First-principles data

4H-SiC [P63mc], complex of a C antisite on the Si site and a vanadium substitutional on Si, 4H polytype, charge 0, spin 1/2, on the quasi-cubic site of Si and the quasi-cubic site of Si, about C1 symmetry, nucleus: Si with 4 C at 1.87 to 1.89 Å, 3.15 Å from the atom with the most spin; hybrid DFT (HSE06); net spin on the atom (in its Voronoi cell): 0.008 electrons; net s spin on the atom (in its PAW sphere): 0.003 electrons; net p spin on the atom (in its PAW sphere): 0.005 electrons; net d spin on the atom (in its PAW sphere): -0.001 electrons
hexagonal La2O3 [P-3m1], Fe on La's site, charge +1, spin 3, about Cs symmetry, nucleus: La with 7 O at 2.31 to 2.68 Å, 5.97 Å from the atom with the most spin; hybrid DFT (HSE06); net spin on the atom (in its Voronoi cell): 0.012 electrons; net s spin on the atom (in its PAW sphere): 0.001 electrons; net p spin on the atom (in its PAW sphere): 0.010 electrons; net d spin on the atom (in its PAW sphere): -0.002 electrons; net f spin on the atom (in its PAW sphere): 0.003 electrons
Ge-I, Ru on a lattice site (RuGe), at the measured lattice, charge -1, spin 1/2, about C3v symmetry, nucleus: Ge with 4 Ge at 2.45 Å, 4.08 Å from the atom with the most spin, mean of 3 alike; DD-PBE0 on HSE06 geometries (remark: sensitive to the k-mesh); net spin on the atom (in its Voronoi cell): 0.031 electrons
wurtzite ZnO, Ru substitutional on Zn (RuZn), charge 0, spin 2, about Cs symmetry, nucleus: Ru with 4 O at 2.08 to 2.21 Å, part of the defect and with the most spin; PBEsol on HSE06 geometries; net spin on the atom (in its Voronoi cell): 3.111 electrons